Simulation summary

formula; space group; method; result
Na2AgPuI6; R3; r2SCAN+U; "mean Bader charge (Na) 0.87 e; mean Bader charge (Ag) 0.45 e; mean Bader charge (Pu) 1.79 e; mean Bader charge (I) -0.66 e"
Cu1 Fe1 Ni6; P-6m2; r2SCAN; "interband ε2 (0.5 eV) 56; interband ε2 (0.75 eV) 45; interband ε2 (1 eV) 33; interband ε2 (1.25 eV) 31; interband ε2 (1.5 eV) 33; interband ε2 (2 eV) 25"
CrTiF5; C2/m; r2SCAN+U shifted to the HSE06 gap; "refractive index at long wavelengths 1.53; electronic permittivity 2.34; refractive index at 589 nm 1.55; birefringence at long wavelengths 0.067; birefringence at 589 nm 0.081; Abbe number 27"
Au1 In1 Mg1 Zr1; Pmmm; r2SCAN; states at the Fermi level 0.53 per eV per atom
Al1 Ni4 Zn1 Zr2; P-3m1; r2SCAN; mean interband ε2 from 800 to 2500 nm 30
Bi1 Se5 Y5; C2/m; r2SCAN+rVV10; "absorption of a small sphere in water (400 to 700 nm) 6.7 μm²/μm³; absorption of a small sphere in water (700 to 1350 nm) 21 μm²/μm³"
Mg1 Mn1 Pt2; P4/mmm; r2SCAN; formation energy -0.82 eV/atom
Ti8Nb6Al; R-3; r2SCAN; "electrons per atom (filled shells, Ti 3d) 2.9; band centre from the Fermi level (filled shells, Ti 3d) -1.23 eV; electrons per atom (filled shells, Nb 4d) 4.4; band centre from the Fermi level (filled shells, Nb 4d) -1.71 eV; electrons per atom (filled shells, Al 3p) 2.5; band centre from the Fermi level (filled shells, Al 3p) -2.42 eV"
Ir1 Pd4 Pt4; I4/mmm; r2SCAN; "colour CIELAB (L*) 89; colour CIELAB (a*) 0.00; colour CIELAB (b*) 4; colour CIELAB (C*) 4"
Al2 Cu2 Hf2 Ni1 Pd1; P-4m2; r2SCAN; "mean Bader charge (Hf) 1.56 e; mean Bader charge (Ni) -1.50 e; mean Bader charge (Pd) -1.88 e; mean Bader charge (Cu) -0.97 e; mean Bader charge (Al) 1.09 e"
Cu1 Fe2 Ni5; I4/mmm; r2SCAN; "states at the Fermi level per eV per atom of its element (Fe 3d) 0.39; states at the Fermi level per eV per atom of its element (Ni 3d) 0.40; states at the Fermi level per eV per atom of its element (Cu 3d) 0.16"
Au1 N1 Ni3; Cmmm; r2SCAN; resistivity times mean free path along worst axis 21.1 ×10⁻¹⁶ Ω m²